Simulation summary

rev-vdW-DF2 run on reaction Al(acac)I* → AlI* + acac* on Al-terminated Ni2Al3(10-11), acac: acetylacetonate (remark: this method puts whole depositions too far uphill) finished: reaction energy (each species adsorbed separately) = 0.17 eV
rev-vdW-DF2//r²SCAN+rVV10 run on α-cristobalite SiO2(101) surface with 4.9 single silanol groups/nm², reaction Ga-O-H* + SiMe3(NMe2) → Ga-O-SiMe3* + HNMe2 (next cycle's ligand exchange; following O-H* + GaMe3 → O-GaMe2* + CH4 and then O-GaMe2* + H2O → O-GaMe(OH)* + CH4 and then O-GaMe(OH)* + H2O → O-Ga(OH)2* + CH4; the grafted Ga is bonded to one O and one OH of the surface), 1.63 nm² cell (remark: not checked against measurements; the starting surface has a lower form) finished: reaction energy (from the separated reactants to the separated products) = -0.64 eV, reaction energy (from the separated reactants to the separated products, at the best site found) = -0.83 eV, reaction energy (from the separated reactants to the adsorbed products, before desorption) = -1.01 eV, desorption energy of the gaseous product = 0.37 eV
optB88-vdW//rev-vdW-DF2 run on elementary step CH2CHCH(CH2)O* + O* → CH2CCH(CH2)O* + OH* on Ir(100) (remark: not checked against measurements) finished: reaction energy (each species adsorbed separately) = -0.05 eV
r²SCAN+rVV10//rev-vdW-DF2 run on elementary step Al(acac)(N(CH3)2)2* → Al(N(CH3)2)2* + acac* over RuAl(110) with mixed Al/Ru termination, acac: acetylacetonate (remark: this method puts whole depositions too far uphill; the slab's lower magnetic state isn't used) finished: reaction energy (each species adsorbed separately) = 0.64 eV
r²SCAN+rVV10//rev-vdW-DF2 run on reaction Mo((CH3)3CN)2(N(CH3)2)2* → Mo((CH3)3CN)2(N(CH3)2)* + N(CH3)2* on Mo/Si-terminated tetragonal MoSi2(110) (remark: this method puts whole depositions too far uphill) finished: reaction energy (each species adsorbed separately) = -1.06 eV
RPBE//rev-vdW-DF2 run on the reaction SiCl3N(CH3)2* → SiCl2N(CH3)2* + Cl* on Si-terminated Mo5Si3(110) (remark: not checked against measurements) finished: reaction energy (each species adsorbed separately) = -0.76 eV
RPBE//rev-vdW-DF2 run on CH3CH2CH2* → CH3CH2CH* + H* on Si/Ti-terminated Ti5Si3(0001) (remark: not checked against measurements; the program warned about an electronic state) finished: reaction energy (each species adsorbed separately) = -0.57 eV
PBE0-D3(BJ) on r²SCAN+rVV10 geometries run on non-crystalline Al2SiO5, reaction Al-O + HCl → Al-Cl + H-O of one molecule with one Al-O bond, at one 1.91 Å bond picked as typical, with the attacked Al bonded to 6 O, and the leaving O to 3 Al at angles of 95° and 164° to the bond (remark: the same calculation in r2SCAN+rVV10 missed its lab check on reaction energies; a learned potential made the glass; other bonds change too; the search is unsure in glasses with a metal; the molecule falls apart with no barrier) finished: reaction energy (from the free gas and the empty glass, negative if favourable) = 0.78 eV
r²SCAN+rVV10 run on amorphous GeS2, reaction S-S + H2 → S-H + H-S of one molecule with one S-S bond, at one 2.05 Å bond picked for a low transition state and as typical, with the attacked S bonded to 1 S and 1 Ge, and the leaving S to 1 S and 1 Ge at an angle of 100° to the bond (remark: this method missed its lab check on reaction energies; a learned potential made the glass; includes a lasting rearrangement of the glass) finished: reaction energy (from the free gas and the empty glass, negative if favourable) = -0.46 eV
rev-vdW-DF2 run on reaction SiI* → I* + Si* on Si/Ti-terminated C54-TiSi2(131) (axes a < b < c) (remark: not checked against measurements) finished: reaction energy (each species adsorbed separately) = -0.51 eV
RPBE//rev-vdW-DF2 run on CC(O)CHC(CF2)O(ads) → CCCHC(CF2)O(ads) + O(ads) on Al/Cu-terminated θ-CuAl2(101) (remark: not checked against measurements) finished: reaction energy (each species adsorbed separately) = -0.98 eV
rev-vdW-DF2 run on the reaction N2O* → N2* + O* on Ru(0001) precovered with 1.9 chd per nm², 1.59 nm² cell, chd: 1,3-cyclohexadiene (remark: not checked against measurements) finished: reaction energy (each species adsorbed separately) = -2.63 eV
rev-vdW-DF2 on r²SCAN+rVV10 geometries run on non-crystalline Ta2O5, reaction Ta-O + H2S → Ta-SH + H-O of one molecule with one Ta-O bond, mean over 3 typical bonds (remark: the same calculation in r2SCAN+rVV10 missed its lab check on reaction energies; a learned potential made the glass; the search is unsure in glasses with a metal; many such bonds gave no path; at some sites the attacked bond doesn't fully break) finished: reaction energy (from the free gas and the empty glass, negative if favourable) = 1.39 eV
rev-vdW-DF2 run on the reaction H2* + Br* → HBr* + H* on Al-terminated D023-ZrAl3(110) (remark: not checked against measurements) finished: reaction energy (each species adsorbed separately) = 1.40 eV
rev-vdW-DF2 run on bond-breaking step HCHO* → HCO* + hydrogen adatom on rhodium (111) with a preadsorbed CH2CHCH2 density of 3.0 nm⁻², 1.01 nm² cell (remark: not checked against measurements) finished: reaction energy (each species adsorbed separately) = -0.57 eV
rev-vdW-DF2//r²SCAN+rVV10 run on Ge(111), with one H on each top Ge atom, etch step (*Ge)2GeI2 + I2(g) → (*Ge)GeI3 + *GeI (I2 breaking the Ge-Ge back bond; once the site has reacted with 1 HI), 1.25 nm² cell (remark: not checked against measurements; a ligand bridges two atoms, which the equation doesn't show; other bonds change too) finished: reaction energy (from the separated reactants to the product) = 0.03 eV
rev-vdW-DF2//r²SCAN+rVV10 run on hydroxylated α-Al2O3(0001) slab carrying 15.3 bridging OH groups per square nanometre, reaction O-Ta(NtBu)(NEt2)2* + H2O → O-Ta(NtBu)(NEt2)(OH)* + HNEt2 (co-reactant's ligand exchange; following O-H* + Ta(NtBu)(NEt2)3 → O-Ta(NtBu)(NEt2)2* + HNEt2; the grafted Ta is bonded to one O and two OH of the surface), 1.37 nm² cell (remark: not checked against measurements) finished: reaction energy (from the separated reactants to the separated products) = -0.34 eV, reaction energy (from the separated reactants to the separated products, at the best site found) = -0.83 eV, reaction energy (from the separated reactants to the adsorbed products, before desorption) = -0.04 eV
rev-vdW-DF2 run on reaction Ti(N(CH3)2)CpN* → Ti(N(CH3)2)(Cp)* + N* on N/Ti-terminated TiN(100) (remark: this method puts whole depositions too far uphill) finished: reaction energy (each species adsorbed separately) = 2.50 eV
RPBE//r²SCAN+rVV10 run on otherwise clean InP(110), reaction Ga(C2H5)2* → GaC2H5* + H* + C2H4(g) (β-hydride elimination; the group's β H atom goes to a surface In atom that is bonded to its site) at two bonded surface atoms (In-H and P-Ga(C2H5)2), 1.47 nm² cell (remark: not checked against measurements) finished: reaction energy (to the separated products) = 1.25 eV, reaction energy (to the adsorbed products, before desorption) = 1.54 eV, desorption energy of the gaseous product = -0.29 eV
r²SCAN+rVV10//rev-vdW-DF2 run on reaction SiHBr3* → SiBr3* + H* on Si-terminated ZrSi2(021) (axes c < a < b) (remark: not checked against measurements) finished: reaction energy (each species adsorbed separately) = -1.50 eV
r²SCAN+rVV10//rev-vdW-DF2 run on the reaction HfF4* → HfF3* + F* on Si-terminated HfSi(210) (axes b < c < a) (remark: this method puts whole depositions too far uphill) finished: reaction energy (each species adsorbed separately) = 0.54 eV
rev-vdW-DF2 run on the reaction HCOOH* → HCOO* + H* on Mo(110) precovered with 4.5 N(CH3)2 per nm², 1.12 nm² cell (remark: not checked against measurements; the layer rearranges into a higher form than its reference, and a lower one may exist; an adsorbed state may be short-lived) finished: reaction energy (each species adsorbed separately) = -1.17 eV
HSE06-D3(BJ)//r²SCAN+rVV10 run on (110)-oriented GaP with a clean surface, etch step (*F)(*PF)GaF2 → the surface without it + GaF3(g) (GaF3 leaving; once the site has reacted with 3 F2), 1.25 nm² cell (remark: not checked against measurements) finished: reaction energy (to the separated products) = 1.86 eV, desorption energy of the gaseous product = 1.91 eV
optB88-vdW//rev-vdW-DF2 run on the reaction CoH(tmeda)Cl* + H* → Co(tmeda)Cl* + H2* on Co(0001), tmeda: tetramethylethylenediamine (remark: this method puts whole depositions too far uphill; a pose with a barely broken bond is lower) finished: reaction energy (each species adsorbed separately) = 0.86 eV